Simulation summary

SevenNet-l3i5 (machine-learned potential) predicts that LaAl2Zn2 in #164 has a formation energy of -0.2 eV/atom.

MACE-MPA-0 (machine-learned potential) predicts that SnGe4Te5 in I4/mmm has a lowest optical phonon at the zone centre (negative if imaginary) of -74.37 cm⁻¹.

HSE06 predicts that BCT-ZnO has a theoretical smallest direct gap of 2.558 eV. In experiments on ZnO (wurtzite, P63mc), the band gap is 3.37 eV (bulk).

PBEsol gives Cd2AsCl in #156 (-2% uniaxial deformation along [0001]) a lattice constant a of 4.449 Å, a lattice constant c of 6.622 Å, a density of 4.904 g/cm³, a mean distance to the nearest neighbour of 2.602 Å, a shortest distance from Cd to its first shell of neighbours of 2.537 Å and a longest distance from Cd to its first shell of neighbours of 2.764 Å.

AM05 gives B2NSb in R3m a density of states within about 0.2 eV of the Fermi level of 0.200 states/eV per atom and a mean Fermi velocity of 4.203 10⁵ m/s.

PET-MAD-S 1.6 (machine-learned potential) predicts that PbSi5C6 in #156 (remark: without LO-TO splitting) has a highest zone-center phonon of 900 cm-1.

LDA gives pyrite-type MgTe2 (ε_biax = +1.5% in the (111) plane) a lowest optical phonon at the zone centre (negative if imaginary) of 52.11 cm⁻¹.

PET-OMAD-S (machine-learned potential) gives SrHfO3 in #63 a volume of 13 Å³/atom.

PET-OMAD-S (machine-learned potential) gives Ba2SrTi3O9 in #38 (ε_biax = -1.6% in the (001) plane) an energy relative to the unstrained cell of 7.058 meV/atom and a mean in-plane stress, positive in tension of -5.877 GPa.

PBEsol gives Hf3GeO8 in #215 (remark: doubtful: two programs disagree under PBEsol) a static dielectric constant of 20.

PBE gives Sc3In2AlN6 in P3m1 a lattice constant a of 3.490 Å, a lattice constant c of 16.37 Å, a density of 4.572 g/cm³ and a mean distance to the nearest neighbour of 2.072 Å.

LDA (VWN) predicts that Sr3PbF8 in #221 has a theoretical smallest direct gap of 5.521 eV.

PBEsol gives Zn3Se2Te in #164 a bulk modulus of 76 GPa.

LDA predicts that SrHfRu2Si2 in #99 has a theoretical band gap of 0.0 eV.

PBE gives TaZrN2 in #156 (with the lattice vectors of TaNbN2) a mean distance to the nearest neighbour of 2.010 Å and a mean distance from the Zr site to its 4 nearest neighbours of 2.110 Å.

LDA gives Rb4HgP2 in #166 a hole mass (harmonic mean over directions) of 1.698 m_e.